| Formula | Space group | Theory | Volume [Å³/atom] |
|---|---|---|---|
| GaAlNP | P3m1 | r²SCAN | 15.3 |